Simulation summary

Crystal & Symmetry & System & Theory & Remark & Result \\
\hline
free-standing (011) slab of polar orthorhombic (Pca21) ZrO2 with 5 cation layers & - & bulk polarization along c, pristine surfaces & LDA on r2SCAN+rVV10 geometries & not checked against measurements; it may have no barrier to the lower form; only metastable & vacuum level at the polarization's positive face minus that at its negative face -1.21 eV \\
reactant complex of the gas-phase protolysis Ni(acac)2 + HCl → Ni(acac)Cl + Hacac & - & triplet; Hacac: acetylacetone (enol), acac: acetylacetonate & ωB97M-V//ωB97X-D3(BJ) & not checked against measurements; a ground state's spin is unsure & enthalpy at 298 K relative to the separated reactants -32.5 kJ/mol \\
diamond cubic Si & - & Te–Ga defect pair (Te_Si–Ga_Si), charge +1, atom: Te with 3 Si at 2.60 Å and 1 Ga at 2.72 Å, part of the defect & PBEsol ΔSCF on r2SCAN geometries & such values missed their lab check, which had only other elements; one k-point can split like atoms by about 0.3 eV; less sure, as charge may have moved towards the hole & core-level Te 3d binding-energy shift (relative to Te on Si's site at charge +2) -0.54 eV \\
homoepitaxial Ru cluster of 4 atoms on Ru(0001) & - & lowest-energy structure found, unreacted with the surface & RPBE & the same calculation in r2SCAN+rVV10 missed its lab check; a larger cell may hold a lower, longer shape & binding energy per atom against isolated adatoms (positive if bound) 0.32 eV; energy to detach one atom as an isolated adatom 0.38 eV; energy per atom relative to the bulk metal 0.87 eV; binding energy per atom against free atoms (positive if bound) 5.10 eV; energy to split into adsorbed clusters of 2 and 2 atoms 0.86 eV \\
amorphous InGaZnO4 of low density (5.24 g/cm³) & - & O atom (bonded to 1 In and 2 Ga; 3.35 Å from the defect) at an O vacancy holding two H (charge +2; as one H on metal and a hydroxyl; the missing O was bonded to 2 Ga and 2 Zn; nearest metals Ga at 1.8 Å, Ga at 1.9 Å, Zn at 2.6 Å, Zn at 3.4 Å and Zn at 3.6 Å) & LAK on r2SCAN geometries & such values missed their lab check; a learned potential made the glass; includes a lasting rearrangement of the glass & quadrupole coupling C_Q of ¹⁷O 5.36 MHz \\
initially clean β-Si3N4(10-10) surface after adsorption of 6.8 HCl molecules per nm² & - & 1.32 nm^2 surface supercell & r2SCAN+rVV10 & a rebuilt layer, which a real surface needn't reach & shift of the vacuum level from the unmodified surface (against the potential deep in the slab) -0.44 eV \\
TiN & #225 & shear plane (110), shear direction [1-10], isotropic tension held at 2 GPa, remaining stresses relaxed, with the hydrostatically expanded crystal as the stress and strain reference & r2SCAN meta-GGA & - & distance between the Ti-N neighbours that the load stretches most (at 0% shear strain) 2.121 Å; distance between the Ti-N neighbours that the load stretches most (at 1.4% shear strain) 2.136 Å; distance between the Ti-N neighbours that the load stretches most (at 3.5% shear strain) 2.160 Å; distance between the Ti-N neighbours that the load stretches most (at 7% shear strain) 2.205 Å; distance between the Ti-N neighbours that the load stretches most (at 10.5% shear strain) 2.255 Å \\
the gas-phase dissociation SnH2(NH3) → SnH2 + NH3 & - & - & ωB97M-V//ωB97X-D3(BJ) & not checked against measurements & bond dissociation energy at 0 K 0.80 eV \\
the gas-phase reaction SnF4 + H2S → SnF3(SH) + HF & - & - & PBE0-D3(BJ) & not checked against measurements; the barrier from the reactants' complex may be much higher & activation enthalpy at 298 K (one step, from separated reactants) -3.1 kJ/mol; activation entropy at 298 K and 1 bar (one step, from separated reactants) -137 J/(mol K) \\
the first transition state in the aqueous oxidation of the In-P bond of In(OH)2(H2O)-PH2 (a cluster model of InP) by HO2⁻ & - & 3 further explicit waters, etchant at 1 mol/L, multistep oxidation; at this point: P-O forms, O-O breaks and 2 H transfers & B3LYP-D4/C-PCM & - & In-P distance (bond to the leaving group) 2.540 Å; magnitude of the imaginary frequency 521 cm-1 \\
reaction [Ga(C2HO4)(H2O)5]²⁺ ⇌ [Ga(C2O4)(H2O)4]⁺ + H2O + H⁺ in aqueous solution & - & ligand, in any protonation state: oxalate & PBE0-D3(BJ)/SMD//B3LYP-D4 with 12 explicit outer waters & the same calculation in ωB97M-V/SMD missed its lab check; the method's mean absolute error on like measurements is 2.2 log units & pKa at 25 °C -5.8 \\
non-crystalline HfO2 with 6.7 surface OH groups per square nanometer & - & reaction [C4H9S]* + HfCp2Cl2 → Cl* + [C4H9S]Hf(C5H5)2Cl (HfCp2Cl2 = dichlorobis(cyclopentadienyl)hafnium) at a full inhibitor layer of butanethiol (bound by BuSH + OH* → C4H9S* + H2O; 3.3 per nm²), less one molecule per cell,, 1.19 nm² periodic slab, gas held at 10 Pa & transition-state theory on r2SCAN+rVV10 & not checked against measurements; from a constrained structure, not a true saddle; in the adsorbed product the ligand only bridges to the surface; one patch of a glass that a learned potential made; the constraint may raise the top; the products lie above the transition state; with estimated vibrations & log10 of the net rate per site in s⁻¹, ignoring competing reactions (150 °C) -2.7; log10 of the net rate per site in s⁻¹, ignoring competing reactions (250 °C) -2.3; log10 of the net rate per site in s⁻¹, ignoring competing reactions (350 °C) -1.9 \\
gas-phase dissociative electron attachment e⁻ + SnMe3(OSiMe3) → SnMe3 + OSiMe3⁻ & - & - & r2SCAN-D4//ωB97X-D3(BJ) & not checked against measurements & thermochemical threshold energy at 0 K 1.33 eV \\
antipolar orthorhombic (Pbca) ZrO2 with Al on 6.25% of the cation sites, compensating vacancies on 1.56% of the O sites and uncompensated vacancies on 3.12% of the O sites & - & stress-free, one quasi-random Zr30Al2O61 cell & r2SCAN+rVV10 & not checked against measurements & shortest edge of the pseudocubic cell 5.021 Å; middle edge of the pseudocubic cell 5.057 Å; longest edge of the pseudocubic cell 5.215 Å \\
AlN & P63mc & ordered alloy with Sc on 1 of 2 Al sites, wurtzite structure, neutral AlScN2 cell of symmetry P3m1, Sc fills whole (0001) planes, in tension along [0001], other stresses relaxed & r2SCAN meta-GGA & - & true tensile stress (at 15% tensile strain) 27.7 GPa; true tensile stress (at 17.5% tensile strain) 30.2 GPa; true tensile stress (at 20% tensile strain) 30.7 GPa; true tensile stress (at 22.5% tensile strain) 29.8 GPa \\
interstitial molecular O2 in amorphous gallium zinc oxide (Ga:Zn = 1:1) & - & site: beside a void, form at q = 0: triplet O2, metal bonds: none on either O & r2SCAN meta-GGA & a learned potential made the glass; not checked against measurements, and a related check on crystals missed; one site in one model; includes a lasting rearrangement of the glass & transition level below conduction band (0/-2) 0.78 eV; transition level below conduction band (-1/-2) 1.18 eV \\
amorphous In-Ga-Zn oxide (In:Ga:Zn = 1:2:1) & - & H atom (neighbours Ga at 1.61 Å (which has 4 O); nearest O at 2.64 and 2.81 Å) at an O vacancy holding one H (charge +1; as H on metal; the missing O was bonded to 3 Ga; nearest metals Ga at 1.9 Å, Ga at 2.3 Å, Ga at 2.3 Å, Zn at 2.5 Å and Ga at 3.4 Å) & r2SCAN meta-GGA & such values missed their lab check, which had only other elements; a learned potential made the glass & quadrupole coupling C_Q of ²H 0.065 MHz; field-gradient asymmetry η 0.17 \\
zinc-blende InP & #216 & vanadium dopant on an In site, growth conditions chosen to minimise the dopant's formation energy, chemical potentials of -1.57 eV (V) and -0.46 eV (In) referenced to the elements & r2SCAN+rVV10 with HSE06 band edges & not checked against measurements & formation energy with Fermi level at valence band top (charge +1) 1.37 eV; formation energy with Fermi level at valence band top (charge 0) 1.43 eV; formation energy with Fermi level at valence band top (charge -1) 3.04 eV; formation energy with Fermi level in mid gap 1.43 eV \\
V_O–Cl complex near the a-SiO2/a-InGaZnO4 interface, model 2 & - & d_int = 1.7 Å (in a-SiO2, from interface #1) & TASK & one site in one model; shallow levels aren't counted; a nearby site is lower; a lower state of another sort isn't counted & stable charge across the gap of amorphous InGaZnO4 1 e \\
otherwise H-covered Si(001)-(2×1) with SB steps (rebonded) & - & reaction Ge2H6(g) → GeH3* + GeH3* (dissociative adsorption) at two neighbouring rebonded atoms at a step's foot (bare Ge and bare Ge), periodic surface cell, 4.73 nm² & transition-state theory on rev-vdW-DF2//r2SCAN+rVV10 & r2SCAN+rVV10 missed its lab check on barriers & log10 of the rate of crossing the barrier in s⁻¹ (from the gas at 1 Torr, per free site, 400 °C) 2.1; log10 of the rate of crossing the barrier in s⁻¹ (from the gas at 1 Torr, per free site, 600 °C) 2.1; log10 of the rate of crossing the barrier in s⁻¹ (from the gas at 1 Torr, per free site, 800 °C) 2.0; log10 of the rate of crossing the barrier in s⁻¹ (from the gas at 1 Torr, per free site, 1000 °C) 2.1; log10 of the rate constant of crossing the barrier in s⁻¹ (from the adsorbed state, 400 °C) 8.3; log10 of the rate constant of crossing the barrier in s⁻¹ (from the adsorbed state, 600 °C) 9.2 \\
clean C54-TiSi2(001) & - & F atom (in C4F3; bonded to C; one of 3 alike) of reacted hexafluorobutadiene (split into C4F3 (on Si and Ti) and 3 × F (on Ti)), surface coverage 0.64 nm⁻² & RPBE ΔSCF on r2SCAN+rVV10 geometries & not checked against measurements; the thin slab distorts; the surface is metastable, as it has a lower form; other products may be lower & core-level F 1s binding-energy shift (relative to F bonded to C in gaseous C4F6, 1.31 Å from its heavy neighbour, after adding the adsorbate-free surface's work function) -4.76 eV \\
clean (001) surface of monoclinic WO3 & - & ordered monolayer of the carboxylic acid C9H18O2 (R-COOH → RCOO* + H*, R = octyl, H* on a surface anion), areal density 1.84 nm⁻², 1-molecule supercell & r2SCAN+rVV10 on rev-vdW-DF2 geometries & not checked against measurements; protons moved, so the layer isn't quite the equation's product & reaction energy per molecule (from the uncoated surface and the gas, negative if favourable) -1.88 eV \\
the gas-phase reaction MgH2 + H2O → MgH(OH) + H2 & - & - & ωB97M-V//PBE0-D3(BJ) & not checked against measurements & reaction enthalpy at 298 K -104.8 kJ/mol; Gibbs energy of reaction at 298 K and 1 bar -106 kJ/mol; Gibbs energy of reaction at 500 K and 1 bar -106 kJ/mol; Gibbs energy of reaction at 700 K and 1 bar -106 kJ/mol \\
Mo & #229 & exchange of a solute Ta atom with a neighboring Mo vacancy, jump vector (0.5, 0.5, 0.5) in fractional coordinates, jump length 2.73 Å & RPBE & not checked against measurements & energy barrier 1.25 eV \\
bare CoSi2(111), ending in a Si-Co-Si trilayer & - & reaction MoO2Cl2 → MoO2Cl* + Cl*, 1.10 nm² cell, gas at 10 Pa & transition-state theory on rev-vdW-DF2//r2SCAN+rVV10 & this method missed its lab check on sticking probabilities; a higher saddle may lie on the way; other bonds change too; the adsorbed molecule has a nearly broken bond & Arrhenius activation energy of the reaction from the adsorbed state (250 °C) 0.22 eV; log10 of the rate constant of the reaction from the adsorbed state in s⁻¹ (250 °C) 10.5; log10 of the forward rate per site in s⁻¹, ignoring the reverse reaction (250 °C) 4.2 \\
gaseous HfI4 & - & name: hafnium tetraiodide & CCSD(T)//ωB97X-D3(BJ) & not checked against measurements; probably a little low, as the bonds to iodine come out too short & vertical electron affinity 1.13 eV; anion vertical detachment energy 1.80 eV \\
non-crystalline TiO2 with 4.1 surface OH groups per square nanometer & - & reaction MoCl5 → MoCl4* + Cl* (with one of the surface's O pulled off it and onto the Mo), 1.46 nm² periodic slab, gas held at 10 Pa & transition-state theory on r2SCAN+rVV10 & this method missed its lab check on sticking probabilities; a higher saddle may lie on the way; includes a surface proton's move; one patch of a glass that a learned potential made; other bonds change too & Arrhenius activation energy of the reaction from the adsorbed state (250 °C) 0.11 eV; log10 of the prefactor of the reaction from the adsorbed state in s⁻¹ (250 °C) 12.7; log10 of the rate constant of the reaction from the adsorbed state in s⁻¹ (250 °C) 11.6; log10 of the forward rate per site in s⁻¹, ignoring the reverse reaction (250 °C) 4.1 \\
wurtzite-structure AlN with 16.7% of its cation sites occupied by Sc & - & (0001) film, +3% epitaxial strain, one Al40Sc8N48 SQS supercell & r2SCAN meta-GGA & not checked against measurements & longitudinal sound speed along c at open circuit 9.29 km/s \\
octamethylcyclotetrasiloxane adsorbed on hydroxylated α-Al2O3(0001), with 15.3 bridging OH per nm² & - & undissociated, 0.73 molecules/nm² & r2SCAN+rVV10 & - & shortest nonbonded distance from adsorbate H to surface O 2.20 Å; largest change in Si-C bond length on adsorption 0.011 Å \\
gas-phase ion-pair formation e⁻ + Fe(CO)4(NCMe) → Fe(CO)3(NCMe)⁻ + CO⁺ + e⁻ & - & NCMe: acetonitrile & ωB97M-V//ωB97X-D3(BJ) & not checked against measurements; the double hybrid and the other functionals disagree & thermochemical threshold energy at 0 K 14.63 eV \\
BuSH adsorbed on diamond(100)-(2×1), with one H on each dimer atom & - & undissociated, 0.99 molecules/nm² & rev-vdW-DF2//r2SCAN+rVV10 & not checked against measurements & adsorption energy (negative if bound) -0.42 eV \\
antiparallel bilayer of WSi2N4 sliding from AbBcBbA BaAcAaB to AbBcBbA CbBaBbC stacking & - & site order: bottom to top, uppercase = anion & optB86b-vdW & not checked against measurements; sensitive to the choice of valence shells & interlayer binding energy (in AbBcBbA BaAcAaB stacking) 29.87 meV/Å²; sliding barrier (out of AbBcBbA BaAcAaB stacking) 39.60 meV per unit cell; sliding barrier per area (out of AbBcBbA BaAcAaB stacking) 5.406 meV/Å²; sliding barrier (out of AbBcBbA CbBaBbC stacking) 0.62 meV per unit cell; peak interlayer shear stress (out of AbBcBbA BaAcAaB stacking) 1124 MPa \\